Calculated properties

Formula & Symmetry & System & Method & Remark & Result \\
\hline
orthorhombic MnZn$_2$O$_3$ & Immm & - & PBE+U & - & formation energy -1.74 eV/atom \\
rhombohedral ordered Sn$_{1.5}$Ge$_{1.5}$N$_4$ & R$\bar{3}$m & - & DFT-PBEsol & - & calculated band gap 0.17 eV \\
orthorhombic InGa$_3$As$_3$Bi & Amm2 & - & DFT-PBEsol & - & lowest optical phonon at the zone centre (negative if imaginary) 29.99 cm⁻¹ \\
trigonal ordered WS$_{0.5}$Se$_{1.5}$ & P3m1 & ε_[1$\bar{1}$00] = +0.5%, uniaxial & GFN1-xTB (tight binding) & - & energy relative to the unstrained cell 0.285 meV/atom; uniaxial stress, positive in tension 0.938 GPa \\
hexagonal ordered MoS$_{0.5}$Se$_{0.5}$Te & P$\bar{6}$m2 & P$\bar{6}$m2 configuration, 0% heteroatomic pairs & r2SCAN+rVV10 & - & volume 22.3 Å³/atom \\
Ca2Au3Sb3O8 & R32 & - & SevenNet-l3i5 (machine-learned potential) & - & lowest optical phonon at the zone centre (negative if imaginary) -223.7 cm⁻¹ \\
monoclinic LaTiFe$_4$Si$_4$ & C2/m & ε_[010] = -1.5%, uniaxial & BLYP & - & density of states within about 0.2 eV of the Fermi level 0.951 states/eV per atom; spin polarisation near the Fermi level -20.42 % \\
orthorhombic TiHf$_2$TaSi$_4$ & Pmmm & - & PET-OMat-S (machine-learned potential) & - & volume 16.5 Å³/atom \\
cubic MoPtSi & F$\bar{4}$3m & - & DFT-PBE & doubtful & density of states within about 0.2 eV of the Fermi level 1.308 states/eV per atom \\
monoclinic ordered MoS$_{1.5}$Se$_{0.5}$ & P2$_1$/m & - & MACE-MPA-0+D3(BJ) (machine-learned potential) & - & energy relative to the Pmm2 order 1.914 meV/atom \\
orthorhombic Zr$_3$N$_2$O$_3$ & Cmcm & ε_[001] = -1%, uniaxial & PBE0@PBE & - & calculated band gap 5.12 eV \\
cubic Pd$_2$AgAu & Fm$\bar{3}$m & - & PET-OMat-S (machine-learned potential) & without LO-TO splitting & highest zone-center phonon 169 cm-1 \\